Computed values

vapor-phase elimination of atomic F from FCN to give CN, parent molecule: cyanogen fluoride by B2GP-PLYP-D3(BJ)//ωB97X-D3(BJ) (remark: not checked against measurements) -> bond strength (BDE, 0 K) 5.35 eV
vapor-phase elimination of atomic F from RuF3(OH) to give RuF2(OH) by CCSD(T)//ωB97X-D3(BJ) (remark: not checked against measurements; a ground state's spin is unsure) -> bond strength (BDE, 0 K) 3.50 eV
gas-phase dissociation GeCl3(OPh) → GeCl3 + OPh by r2SCAN-D4//ωB97X-D3(BJ) (remark: not checked against measurements) -> bond strength (BDE, 0 K) 2.58 eV
vapor-phase elimination of atomic H from CH2FI to give CHFI by CCSD(T)//ωB97X-D3(BJ) (remark: not checked against measurements) -> bond strength (BDE, 0 K) 4.20 eV
gas-phase dissociation SeMe(NCO) → Se(NCO) + CH3 by B2GP-PLYP-D3(BJ)//ωB97X-D3(BJ) (remark: not checked against measurements) -> bond strength (BDE, 0 K) 2.53 eV
the gas-phase dissociation NiOCl → NiO + Cl by r2SCAN-D4//ωB97X-D3(BJ) (remark: not checked against measurements) -> bond strength (BDE, 0 K) 3.77 eV
gas-phase dissociation HfCl(OMe)2 → Hf(OMe)2 + Cl by r2SCAN-D4//ωB97X-D3(BJ) (remark: not checked against measurements) -> bond strength (BDE, 0 K) 5.62 eV
gas-phase dissociation VCl3(SMe) → VCl3 + SMe by r2SCAN-D4//ωB97X-D3(BJ) (remark: not checked against measurements) -> bond strength (BDE, 0 K) 2.62 eV
gas-phase dissociation MeOH → CH2OH + H, parent molecule: methanol by CCSD(T)//ωB97X-D3(BJ) (remark: not checked against measurements) -> bond strength (BDE, 0 K) 4.07 eV
vapor-phase elimination of atomic I from SiClBrI2 to give SiClBrI by CCSD(T)//ωB97X-D3(BJ) (remark: not checked against measurements) -> bond strength (BDE, 0 K) 2.90 eV
gas-phase dissociation Mo(NtBu)2Cl2 → Mo(NtBu)2Cl + Cl by B2GP-PLYP-D3(BJ)//ωB97X-D3(BJ) (remark: not checked against measurements; spin-contaminated) -> bond strength (BDE, 0 K) 4.57 eV
vapor-phase elimination of atomic F from WF5Cl to give WF4Cl by B2GP-PLYP-D3(BJ)//ωB97X-D3(BJ) (remark: not checked against measurements) -> bond strength (BDE, 0 K) 4.70 eV
vapor-phase elimination of atomic Cl from YCl2Br to give YClBr by PBE0-D3(BJ)//ωB97X-D3(BJ) (remark: not checked against measurements) -> bond strength (BDE, 0 K) 5.24 eV
gas-phase dissociation Zr(MeCp)Me → Zr(MeCp) + CH3 by PBE0-D3(BJ)//ωB97X-D3(BJ) (remark: not checked against measurements; a ground state's spin is unsure) -> bond strength (BDE, 0 K) 2.95 eV
gas-phase dissociation GeMe → Ge + CH3 by PBE0-D3(BJ)//ωB97X-D3(BJ) (remark: not checked against measurements; an atom's spin-orbit lowering may be too small) -> bond strength (BDE, 0 K) 2.59 eV
the gas-phase dissociation GeEtCl3 → GeEtCl2 + Cl by PBE0-D3(BJ)//ωB97X-D3(BJ) (remark: not checked against measurements) -> bond strength (BDE, 0 K) 3.96 eV
the gas-phase dissociation RuI2(CO)4 → RuI(CO)4 + I by B2GP-PLYP-D3(BJ)//ωB97X-D3(BJ) (remark: not checked against measurements) -> bond strength (BDE, 0 K) 2.25 eV
Si2H4 → SiH2 + SiH2 (gas phase), parent molecule: disilene by B2GP-PLYP-D3(BJ)//ωB97X-D3(BJ) (remark: not checked against measurements) -> bond strength (BDE, 0 K) 2.63 eV
gas-phase dissociation Ru(NMe2) → Ru + NMe2 by PBE0-D3(BJ)//ωB97X-D3(BJ) (remark: not checked against measurements; an atom's spin-orbit lowering may be too small) -> bond strength (BDE, 0 K) 2.19 eV
gas-phase dissociation Hf(NMe2)(OH) → Hf(NMe2) + OH by ωB97M-V//ωB97X-D3(BJ) (remark: not checked against measurements) -> bond strength (BDE, 0 K) 5.61 eV
gas-phase dissociation AlH2Et → AlH2 + C2H5 by CCSD(T)//ωB97X-D3(BJ) (remark: not checked against measurements) -> bond strength (BDE, 0 K) 3.26 eV
vapor-phase elimination of atomic Cl from NHCl to give NH by PBE0-D3(BJ)//ωB97X-D3(BJ) (remark: not checked against measurements) -> bond strength (BDE, 0 K) 2.75 eV
gas-phase dissociation Hf(NMe2)3(NEtMe) → Hf(NMe2)2(NEtMe) + NMe2 by r2SCAN-D4//ωB97X-D3(BJ) (remark: not checked against measurements) -> bond strength (BDE, 0 K) 3.87 eV
the gas-phase dissociation SiF(OH)2 → SiF(OH) + OH by ωB97M-V//ωB97X-D3(BJ) (remark: not checked against measurements) -> bond strength (BDE, 0 K) 3.19 eV
the gas-phase dissociation InMeBr2 → InBr2 + CH3 by ωB97M-V//ωB97X-D3(BJ) (remark: not checked against measurements) -> bond strength (BDE, 0 K) 2.63 eV
gas-phase dissociation InMe2(CH2SiMe3) → InMe(CH2SiMe3) + CH3 by r2SCAN-D4//ωB97X-D3(BJ) (remark: not checked against measurements) -> bond strength (BDE, 0 K) 2.41 eV
vapor-phase elimination of atomic H from MnH(CO) to give Mn(CO) by ωB97M-V//ωB97X-D3(BJ) (remark: not checked against measurements; a ligand is only loosely held, with no true bond) -> bond strength (BDE, 0 K) 2.14 eV
vapor-phase elimination of atomic Cl from TiCl2Br to give TiClBr by B2GP-PLYP-D3(BJ)//ωB97X-D3(BJ) (remark: not checked against measurements) -> bond strength (BDE, 0 K) 4.45 eV
vapor-phase elimination of atomic H from N2H2 to give N2H, parent molecule: diazene by PBE0-D3(BJ)//ωB97X-D3(BJ) (remark: not checked against measurements) -> bond strength (BDE, 0 K) 2.50 eV
vapor-phase elimination of atomic Br from CHBr3 to give CHBr2 by r2SCAN-D4//ωB97X-D3(BJ) (remark: not checked against measurements) -> bond strength (BDE, 0 K) 2.40 eV
gas-phase dissociation RuMeCl → RuCl + CH3 by PBE0-D3(BJ)//ωB97X-D3(BJ) (remark: not checked against measurements; a ground state's spin is unsure) -> bond strength (BDE, 0 K) 2.23 eV
La + Cl dissociation channel of the isolated LaCl molecule by PBE0-D3(BJ)//ωB97X-D3(BJ) (remark: not checked against measurements; includes a large, rough spin-orbit shift; a ground state's spin is unsure; an atom's spin-orbit lowering may be too small) -> bond strength (BDE, 0 K) 5.08 eV